Simulation summary

Nb3TeI3Cl4 in P3m1, trigonal | G0W0 from r²SCAN | calculated band gap by G0W0 1.51 eV
ScInN2 in Pmc21, orthorhombic | r2SCAN meta-GGA | formation energy -0.99 eV/atom
melilite-type Ca2ZnSi2O7 | r²SCAN+rVV10 | density 3.46 g/cm³ | energy above competing phases 5 meV/atom | cohesive energy 5.99 eV/atom [measured: density 3.357 g/cm³ (melilite, 298 K, X-ray density)]
ZnSnBi2 (101) in I-42d, tetragonal | r2SCAN meta-GGA | adsorption energy of whole CH4 in r2SCAN -0.09 eV
TiNi6Ge in P4/mmm, tetragonal | r2SCAN meta-GGA | calculated band gap 0.00 eV
Ca3Au2Bi2 in Immm | HSE06 hybrid DFT | calculated band gap 0.00 eV
cubic Gd2O3 | r²SCAN+U, at the ground state's structure | estimated depth of Ce³⁺'s 5d level below the conduction band 0.36 eV
9M-BaIrO3 | r2SCAN meta-GGA | formation energy -1.81 eV/atom
Hf4PbC3 in P63/mmc, hexagonal | r²SCAN+rVV10 | formation energy -0.96 eV/atom
MgMoN2 in P63/mmc, hexagonal, temperature: 300, doping: 20 | r²SCAN's bands with HSE06's correction to the gap (with spin-orbit coupling) | calculated band gap with spin-orbit coupling, negative for an overlap 1.24 eV
D03-ordered Fe3Al | r2SCAN meta-GGA | magnetic moment 1.85 μB/atom [measured: saturation moment per atom 1.3 μB]
K2HfF6 in Fm-3m, cubic | r2SCAN meta-GGA | formation energy -3.65 eV/atom
La3AgSn3 in C2/m, monoclinic | r2SCAN meta-GGA | volume 29.8 Å³/atom
Cs2Pb2Te3 (11-1) in C2/c, monoclinic | r²SCAN+rVV10 | surface energy 0.24 J/m2
double perovskite Sr2CoTeO6 | r2SCAN meta-GGA | calculated band gap 1.48 eV
Ag2HgGeTeS3 in P1, triclinic | r²SCAN+rVV10 | volume 24.3 Å³/atom
AuCu3-type NdPt3 (210) | r2SCAN meta-GGA | work function 3.84 eV
DyAgSb2 in P4/nmm | r²SCAN+rVV10 | bulk modulus 75 GPa
NbTeSe in R3m, rhombohedral | r²SCAN+D4 | density 6.59 g/cm³ | energy above competing phases 13 meV/atom | states at Fermi level 0.39 per eV per atom
Ag16Cd7SnSi8S32 in Cm, monoclinic | HSEsol | magnetic moment 0.00 μB/atom
ReSbO6 in P21/m | r²SCAN+rVV10 | density 6.97 g/cm³ | energy above competing phases 34 meV/atom | cohesive energy 5.03 eV/atom
Th in Fm-3m | r2SCAN meta-GGA | density 12.04 g/cm³ | cohesive energy 5.94 eV/atom | states at Fermi level 1.155 per eV per atom [measured: density 11.5 g/cm³ (fcc), cohesive energy 137.7 kcal/mol (heat of sublimation)]
AuScS2 in R-3m, rhombohedral | r2SCAN meta-GGA | shear modulus 19 GPa | Young's modulus 51 GPa
NdNiRu in Imma, orthorhombic | r2SCAN meta-GGA | bulk modulus 139 GPa
Cu2BeGeTe4 (100) in I-4, tetragonal | RPBE | adsorption energy of H by RPBE 0.34 eV
LiCdVO4 in Cmcm, orthorhombic | r2SCAN meta-GGA | density 4.53 g/cm³ | energy above competing phases -10 meV/atom | cohesive energy 4.91 eV/atom
Zr2Al3C4 in P63/mmc, hexagonal | r2SCAN meta-GGA | mean surface energy of the equilibrium shape 2.07 J/m² | flatness of the equilibrium shape 1.16 | elongation of the equilibrium shape 1 | formation energy of a 5 nm particle -0.398 eV per atom
Na2MgSiO4 in Pc, monoclinic | r2SCAN meta-GGA | depth of the self-trapped hole's level 2.20 eV | hole self-trapping energy 0.84 eV
CaSn4Te5 in I4/mmm, tetragonal | r2SCAN meta-GGA | density 5.87 g/cm³ | energy above competing phases 8 meV/atom | cohesive energy 3.22 eV/atom
NiAs-type PdTe, face: (0 0 1) | r2SCAN meta-GGA | surface energy of the lowest termination of (001) 0.24 J/m² | work function of the lowest termination of (001) 4.93 eV
Bi3AsTe6 in Pm, monoclinic | r2SCAN meta-GGA | density 6.98 g/cm³ | energy above competing phases 21 meV/atom | cohesive energy 2.52 eV/atom
RaSrO2 in R-3m | r2SCAN meta-GGA | bulk modulus 78 GPa